crystal & space group & case & method & remark & result \\
\hline
Co-doped Ir Σ5 (210)[001] symmetric tilt grain boundary (fcc) & - & 1 solute atom per 0.83 nm² & r²SCAN & only its sign was checked against measurements; the fracture surfaces are metastable & Δ(2γ_int) per solute atom in the Rice-Wang model, solute at its most stable site on either fracture surface (negative = embrittling) -0.62 eV; solute-induced change in work of separation, with the solute at its most stable site on either fracture surface -0.12 J/m^2 \\
HfSi (hafnium monosilicide) & Pnma & off-center O on the Si site & r²SCAN & - & relaxation volume in a 192-site supercell -2.7 Å^3; shortest defect–Hf distance 2.01 Å; off-centre displacement of the O defect atom from its site 0.88 Å; Bader charge of the O defect atom -1.38 e \\
clean Mo(110) surface versus an a-SiO₂ surface with 4.1 OH groups per nm² & - & initial uptake of MoO2Cl2 after the inhibitor HCOOH (100 Pa; a layer with a one-molecule gap in each cell wherever it stays), gas-phase precursor at a pressure of 10 Pa & transition-state theory on r2SCAN+rVV10 (no better than guessing on published processes) & this method missed its lab check on sticking probabilities; first steps on ideal surfaces, not a film's selectivity; one patch of a glass that a learned potential made; the slab has a lower form; this approach missed its lab check on selectivity; uptake on SiO2 may be too low & log10 of the uptake rate ratio of Mo(110) to SiO₂ at 250 °C 6.6 \\
an extra Cu atom in amorphous Ru46W28N26 & - & relaxed from the largest voids, mean over sites & r²SCAN & not checked against measurements; a learned potential made the glass; the glass settled further at some sites & E_sol (ref. bulk Cu) 0.36 eV \\
diamond cubic elemental silicon & - & complex formed by the vacancy and the vacancy, M_tot = 0 μ_B at q = 0, M_tot = 1 μ_B at q = -1 & HSE06 & may be a broken-symmetry spin state; the spin is unsure & charge-state transition level (-1/0) referenced to the VBM 0.80 eV; charge-state transition level (-1/0) under the CBM 0.33 eV \\
non-crystalline Al₂O₃ with 7.2 surface OH groups per square nanometer & - & reaction C6H6O3P* + H* → C6H6 + HO3P* at a full inhibitor layer of phenylphosphonic acid (bound by PhPO3H2 + OH* → PC6H6O3* + H2O; 3.6 per nm²), 1.11 nm² supercell & transition-state theory on HSE06-D3(BJ)//r2SCAN+rVV10 & r2SCAN+rVV10 missed its lab check on layers' densities and losses; a higher saddle may lie on the way; one patch of a glass that a learned potential made; the loss may only thin the layer; the slab has a lower form & log10(r_net / s⁻¹) per site at 150 °C, competing reactions neglected -18.9; log10(r_net / s⁻¹) per site at 250 °C, competing reactions neglected -12.7; log10(r_net / s⁻¹) per site at 350 °C, competing reactions neglected -8.6; log10(r_net / s⁻¹) per site at 450 °C, competing reactions neglected -5.6 \\
AlN(0001) slab with its topmost Al atoms present as 75% Al–OH and 25% Al–H₂O & - & band of the O-H stretch of weakly hydrogen-bonded OH bonded to Al (the lower in wavenumber of 2 such; 5 modes per cell), cell area 1.0 nm² & r2SCAN+rVV10 & the slab has an unscreened polarization field; noisy force constants; rough for a hydrogen-bonded group & anharmonic vibrational frequency in the Morse approximation 3517 cm-1 \\
reaction TeO₂(g) + e⁻ → TeO⁻(g) + O(g) & - & - & PBE0-D3(BJ)//ωB97X-D3(BJ) & not checked against measurements & reaction threshold energy from thermochemistry at 0 K 1.82 eV \\
the gas-phase dissociative ionization e⁻ + RuH(CO)2 → Ru(CO)2 + H⁺ + 2 e⁻ & - & - & PBE0-D3(BJ)//ωB97X-D3(BJ) & not checked against measurements & reaction threshold energy from thermochemistry at 0 K 16.28 eV \\
4H-carborundum & - & complex formed by a N dopant on a C site and an O dopant on a C site, 4H polytype, charge 0, spin 1/2, on the hexagonal site of C and the quasi-cubic site of C, about Cs symmetry, nucleus: O with 2 Si at 1.66 Å, part of the defect, 2.4 Å from the atom with the most spin & HSE06 & this charge is never the stable one & integrated p spin density inside the atomic PAW sphere 0.052 electrons \\
clean Ru(0001) surface & - & reaction CF3COOH → O2CCF3* + H*, 1.01 nm² supercell & optB88-vdW//r2SCAN+rVV10 & not checked against measurements & reaction energy before product desorption, relative to the separated reactants, with the surface annealed -1.97 eV \\
fragmentation pathway [IrI₂]⁺ → IrI + [I]⁺ (gas phase) & - & - & ωB97M-V//ωB97X-D3(BJ) & not checked against measurements; includes a large, rough spin-orbit shift; a ground state's spin is unsure & 0 K dissociation energy 3.77 eV \\